## Ba2ZnAl2(010) surface (No. 71), 6.8 Å thin film
vdW-DF results
remark: doubtful: it includes the strain energy of another functional's geometry
surface formation energy: 0.79 J m-2

## K2Pd3Te4 (Fmmm), (001) surface, 13.5 Å film
r2SCAN results
surface formation energy: 0.09 J m-2

## BaTiO3 (barium titanium oxide) (No. 15), (001) surface, 5.9 Å thin film
r2SCAN results
surface formation energy: 0.59 J m-2

## LaPSe(110) surface (No. 62), 10.3 Å thin film
r2SCAN+rVV10 results
surface formation energy: 0.89 J m-2